DFT results

- Sr₆SnPbO₂ [No. 225]: HSEsol (remark: doubtful: it includes the strain energy of another functional's geometry) alloy formation enthalpy from the Pm3̄m parent compounds Sr₃PbO and Sr₃SnO 0.097 meV/atom